We ran a mean-field microkinetic model on RPBE//rev-vdW-DF2 (worse than guessing on published processes) on two-step (AB) thermal ALD of Rh on single-crystal Rh(111), A = RhH(PF₃)₄, B = N₂H₄ (doses: 10 Pa for 2 s then 100 Pa for 10 s, with 5 s purges) (remark: this model missed its lab check; no growth of Rh; that may be false, as this functional puts deposition too far uphill) and found that its net Rh growth per cycle (100 °C) is 0.00 atoms/nm², its net Rh growth per cycle (200 °C) is 0.00 atoms/nm², its net Rh growth per cycle (300 °C) is 0.00 atoms/nm² and its net Rh growth per cycle (400 °C) is 0.00 atoms/nm².